DFT results

PET-OMAD-S (machine-learned potential) run on Sn3Ag12Au (space group Amm2), neutral Sn on the Ag site (Sn_Ag) (site 1 of 7), 32-atom supercell, elemental reference states finished: ΔEf = 0.21 eV
GGA-PBEsol run on HgCd5MgTe7 (space group P1), neutral Mg on the Cd site (Mg_Cd) (site 2 of 5), 28-atom supercell, elemental reference states finished: ΔEf = -0.87 eV
HSE06 hybrid DFT run on In3BiTe4 (space group I4/mmm), neutral Bi-on-Te antisite (next to 1 Bi and 5 In), 32-atom cell, from the pure elements (remark: doubtful: it includes the strain energy of another functional's geometry) finished: ΔEf = 0.60 eV
PET-OMat-S (machine-learned potential) run on Pb3CdZr5 (space group P6_3/mcm), neutral missing Cd atom (v_Cd), 36-atom supercell, elemental reference states finished: ΔEf = 0.57 eV
r2SCAN meta-GGA run on Ti2MoNi9 (space group P4/mmm), neutral Ni vacancy (site 1 of 4), 48-atom cell, from the pure elements finished: ΔEf = 1.46 eV
PET-OMat-S (machine-learned potential) run on PdCs2TeO6 (space group P-3m1), neutral missing Cs atom (v_Cs), 30-atom supercell, elemental reference states finished: ΔEf = 4.20 eV
vdW-DF2 run on SnIn2MnO6 (space group R-3), neutral F at an interstitial site (F_i), 30-atom supercell, elemental reference states (remark: not the ground state; doubtful: it includes the strain energy of another functional's geometry) finished: ΔEf = -4.65 eV
HSE06 hybrid DFT run on Ga3AlP3Sb (space group Pmm2), neutral Al-on-Sb antisite, 32-atom cell, from the pure elements (remark: doubtful: it includes the strain energy of another functional's geometry) finished: ΔEf = 1.53 eV
r2SCAN meta-GGA run on Sn5Si7 (space group Pmm2), neutral missing Si atom (v_Si) (site 4 of 7), 24-atom cell, Sn-rich growth conditions finished: ΔEf = 2.66 eV
PET-OMat-S (machine-learned potential) run on Sn4AuPd3Ba2 (space group P-4m2), neutral B at an interstitial site (B_i), 30-atom supercell, elemental reference states finished: ΔEf = 2.16 eV
HSE06 hybrid DFT run on Nb2TiZrN4 (space group P3m1), neutral missing N atom (v_N) (next to 3 Nb and 3 Zr), 32-atom supercell, elemental reference states (remark: doubtful: it includes the strain energy of another functional's geometry) finished: ΔEf = 3.32 eV
r²SCAN+SOC run on AlGaSb2 (space group R3m), neutral missing Al atom (v_Al) (site 2 of 2), 32-atom supercell, elemental reference states (remark: doubtful: it includes the strain energy of another functional's geometry) finished: ΔEf = 2.59 eV